{"formula": "Co3Ge2MoSi2", "sg": "#1", "xc": "WC", "remark": "doubtful: it includes the strain energy of another functional's geometry", "mixing energy relative to MoCo3Si4 and MoCo3Ge4 in the R3 structure [meV per atom]": 11.14}